First-principles data

We ran DFT-HSE06 on the orthorhombic AlAu2Ca(100) surface [#62] (film thickness 11.2 Å) and found that its electronic density of states near the Fermi level (within about 0.2 eV) is 0.394 states/eV per atom.